We ran PBE0-D3(BJ) on r2SCAN+rVV10 geometries on one H2 molecule in amorphous Al3O3N (at one cell's lowest site, centred 2.11 Å from the nearest atom of the undisturbed glass, closest contact H to Al 2.10 Å) (remark: not checked against measurements; a learned potential made the glass; for the intact gas, which may also react with the glass) and found that its solution energy (relative to the free gas, negative if bound) is 0.25 eV. We ran r2SCAN+rVV10 on rescaled r2SCAN geometries on B bound to the Al vacancy in copper dialuminide in I4/mcm, tetragonal (B coordination: 4 Al + 4 Cu, vacancy E_f included, reference states: α-B (rhombohedral) and pure Al) (remark: not checked against measurements) and found that its dissolution energy neglecting zero-point vibrations is 1.93 eV. When F bound to the Pt vacancy in platinum dialuminide in Fm-3m, cubic (F adjacent to 2 Al, relative to the defect-free crystal and gas-phase F2, pure Pt as reservoir for the removed Pt) is calculated with PBEsol on rescaled r2SCAN geometries (remark: not checked against measurements), the dissolution energy neglecting zero-point vibrations is -0.22 eV and the zero-point-corrected dissolution energy (zero-point term from r²SCAN) is -0.21 eV. We ran RPBE on r2SCAN geometries on Fe on Ti's site in TiSi2 in Fddd (rich limits set by the pure elements or spontaneous vacancies, ignoring other compounds) (remark: not checked against measurements) and found that its Fe impurity formation energy in the Ti-rich limit, referenced to bulk Fe is 1.48 eV and its Fe impurity formation energy in the Si-rich limit, referenced to bulk Fe is -0.07 eV. When C in an interstitial position in titanium monoaluminide in P4/mmm, tetragonal (lowest-energy site, C coordinated by 2 Al and 4 Ti, C referenced to diamond) is calculated with RPBE on rescaled r2SCAN geometries (remark: not checked against measurements; run without spin, though r2SCAN would give the crystal moments), the dissolution energy neglecting zero-point vibrations is -0.67 eV. We ran r2SCAN+rVV10 on r2SCAN geometries on one excess Rh atom in hydrogenated a-SiN at 20 at.% H (q = 0, average of the lowest-energy sites of the cells) (remark: not checked against measurements; the glass is a bond-switching model; the glass settled further in some cells; the guest binds to a flaw of the glass in some cells) and found that its heat of solution relative to bulk Rh is 1.60 eV and its solution energy referenced to the isolated Rh atom is -4.19 eV. When an extra Mo atom in organosilicate glass (SiCOH), CH2 bridge fraction 25% (q = 0, average of the lowest-energy sites of the cells) is calculated with PBEsol on r2SCAN geometries (remark: not checked against measurements; the glass is a bond-switching model; this method may prefer other sites), the heat of solution relative to bulk Mo is 5.34 eV and the solution energy referenced to the isolated Mo atom is -1.78 eV. We ran r2SCAN+rVV10 on rescaled r2SCAN geometries on B trapped at a vacancy of Ti in TiAl3 in I4/mmm (B next to 5 Al and 3 Ti, host Al displaced off the lattice sites, including the vacancy's formation, B taken from B2H6 with release of H2, removed Ti referred to the pure element) (remark: not checked against measurements; a site further from the vacancy may bind it more) and found that its dissolution energy neglecting zero-point vibrations is 3.61 eV and its zero-point-corrected dissolution energy (zero-point term from r²SCAN) is 3.23 eV. We ran HSE06 on r2SCAN geometries on borosilicate glass with 4 B per 15 Si and one extra Ru atom (charge state +2, E_F at midgap, averaged over the lowest-energy site of each cell) (remark: not checked against measurements; the glass is a bond-switching model) and found that its solution energy referenced to the isolated Ru atom is 0.38 eV. We ran DD-PBE0 on r2SCAN geometries on copper interstitial in amorphous SiOCN with 11% hydrogen (charge state +1, E_F at midgap, averaged over the lowest-energy site of each cell) (remark: not checked against measurements; the glass is a bond-switching model) and found that its solution energy referenced to the isolated Cu atom is -1.54 eV. We ran r2SCAN on a Zn dopant on a Ni site in nickel monosilicide in Pnma, orthorhombic (rich conditions defined by equilibrium with the elemental solids or by vacancy formation energies falling to zero, other intermetallic or compound phases disregarded) (remark: not checked against measurements) and found that its Zn impurity formation energy in the Ni-rich limit, referenced to bulk Zn is 2.28 eV and its Zn impurity formation energy in the Si-rich limit, referenced to bulk Zn is 1.33 eV. We ran rev-vdW-DF2 on r2SCAN+rVV10 geometries on one Ar atom in phosphosilicate glass with one P to eight Si (modelled as Si32P4O74) (at one cell's lowest site, centred 2.88 Å from the nearest atom of the undisturbed glass, closest contact Ar to O 2.95 Å) (remark: not checked against measurements; the glass is a bond-switching model) and found that its solution energy (relative to the free gas, negative if bound) is 0.00 eV. We ran PBEsol on r2SCAN geometries on W in an interstitial position in Ti2AlN in P63/mmc, hexagonal (remark: not checked against measurements; a lower, disordered structure isn't counted) and found that its heat of solution of W from bulk tungsten is 3.89 eV. We ran RPBE on r2SCAN geometries on a substitutional Mo atom in rhenium in P63/mmc, hexagonal (remark: not checked against measurements) and found that its heat of solution of Mo from bulk molybdenum is 0.49 eV. We ran PBEsol on rescaled r2SCAN geometries on F trapped at a vacancy of Ru in Ru2Al3 in I4/mmm (F next to 5 Al, including the vacancy's formation, F taken from F2 gas, removed Ru referred to the pure element) (remark: not checked against measurements) and found that its dissolution energy neglecting zero-point vibrations is -0.80 eV and its zero-point-corrected dissolution energy (zero-point term from r²SCAN) is -0.80 eV. We ran PBEsol on rescaled r2SCAN geometries on interstitial N in Zr in P63/mmc (most stable site, N next to 6 Zr, N taken from NH3 with release of H2) (remark: the same calculation in r2SCAN missed its lab check on heats of solution) and found that its dissolution energy neglecting zero-point vibrations is -2.82 eV and its zero-point-corrected dissolution energy (zero-point term from r²SCAN) is -3.24 eV.